formula; space group; case; method; remark; result
CdFeSn5; #40; -; r2SCAN meta-GGA; -; electronic DOS in a window of about ±0.4 eV centered on the Fermi energy 0.525 states/eV per atom
Cr6Ga6Mn; #71; -; DFT (PBEsol); -; "electronic DOS in a window of about ±0.4 eV centered on the Fermi energy 0.752 states/eV per atom; spin polarization near the Fermi level 12.65 %; highest spin moment of any atom 3.359 Bohr magnetons"
Hf2S3Te; #12; [010] axis strained uniaxially by +2%; rev-vdW-DF2; -; "electronic DOS in a window of about ±0.4 eV centered on the Fermi energy 0.128 states/eV per atom; strain energy per atom 2.599 meV atom⁻¹; uniaxial normal stress (compression negative) 1.907 GPa"
MgPdY; #62; -; SCAN; -; electronic DOS in a window of about ±0.4 eV centered on the Fermi energy 0.586 states/eV per atom
Sc4CuO7; C2/m; -; DFT (PBEsol); -; electronic DOS in a window of about ±0.4 eV centered on the Fermi energy 0.068 states/eV per atom
Al6AuCuLa6Si4; #189; +4.5% (0001) biaxial strain, out-of-plane dimension fixed; DFT (PBEsol); -; "electronic DOS in a window of about ±0.4 eV centered on the Fermi energy 0.497 states/eV per atom; strain energy per atom 41.34 meV atom⁻¹; average in-plane stress (tensile positive) 6.100 GPa"
PdSn3; #64; (001) in-plane biaxial strain of +0.5%; DFT-LDA; -; electronic DOS in a window of about ±0.4 eV centered on the Fermi energy 0.383 states/eV per atom
PbPt6Ta; #38; -; HSE12; -; electronic DOS in a window of about ±0.4 eV centered on the Fermi energy 0.324 states/eV per atom
Ag3VSe4; Ima2; -; r2SCAN meta-GGA; -; "electronic DOS in a window of about ±0.4 eV centered on the Fermi energy 0.404 states/eV per atom; spin polarization near the Fermi level 27.05 %; highest spin moment of any atom 1.063 Bohr magnetons"
Ca2LaMg4Si4Y; #12; -; WC; -; electronic DOS in a window of about ±0.4 eV centered on the Fermi energy 0.360 states/eV per atom
Al6Cr6Mn; #71; at the lattice parameters of MnCr6Ga6; DFT-LDA; -; "electronic DOS in a window of about ±0.4 eV centered on the Fermi energy 0.878 states/eV per atom; highest spin moment of any atom 3.059 Bohr magnetons"
WAs; Cmcm; +3% biaxial strain in the (001) plane; TM; -; electronic DOS in a window of about ±0.4 eV centered on the Fermi energy 0.574 states/eV per atom
AsLa2Ni; #62; -; BEEF-vdW; -; electronic DOS in a window of about ±0.4 eV centered on the Fermi energy 0.839 states/eV per atom
La-438; #139; -; BEEF-vdW; -; electronic DOS in a window of about ±0.4 eV centered on the Fermi energy 0.276 states/eV per atom
FeGaIr2PdTi2Zn; #24; -; vdW-DF2; -; "electronic DOS in a window of about ±0.4 eV centered on the Fermi energy 0.369 states/eV per atom; spin polarization near the Fermi level 11.56 %; highest spin moment of any atom 0.414 Bohr magnetons"
C3Si2V; #36; ordered Cmc21 structure with 56% unlike-atom pairs; DFT (PBEsol); -; "electronic DOS in a window of about ±0.4 eV centered on the Fermi energy 0.421 states/eV per atom; spin polarization near the Fermi level 65.38 %; highest spin moment of any atom 0.845 Bohr magnetons; total energy minus that of the Cmc21 configuration in which 44% of pairs are unlike 49.68 meV atom⁻¹"
FeV11; #71; -; HSE06 hybrid DFT; -; electronic DOS in a window of about ±0.4 eV centered on the Fermi energy 1.049 states/eV per atom
Hf2PtSe8Ti; #10; at 2 GPa; N12; doubtful: the average over energy may be far from the value at the Fermi level itself, and can even change the other way; electronic DOS in a window of about ±0.4 eV centered on the Fermi energy 0.263 states/eV per atom
HfAlNbN3; P-3m1; P-3m1 order with 33% unlike pairs; HSE06 hybrid DFT; -; electronic DOS in a window of about ±0.4 eV centered on the Fermi energy 0.212 states/eV per atom
La8P2Te4SeS; C2/m; -; HSE06 hybrid DFT; -; electronic DOS in a window of about ±0.4 eV centered on the Fermi energy 0.343 states/eV per atom
Ag8Al3Ga3; Pm; Pm order with 29% unlike pairs; BLYP; -; electronic DOS in a window of about ±0.4 eV centered on the Fermi energy 0.290 states/eV per atom
MoN2W; #187; at 10 GPa; r²SCAN-L; -; electronic DOS in a window of about ±0.4 eV centered on the Fermi energy 0.556 states/eV per atom
MgCdCu4O6; Pmm2; -; rMS-RPBEl; -; electronic DOS in a window of about ±0.4 eV centered on the Fermi energy 0.321 states/eV per atom
MoNbTe8W2; #156; -; DFT-LDA; -; electronic DOS in a window of about ±0.4 eV centered on the Fermi energy 0.327 states/eV per atom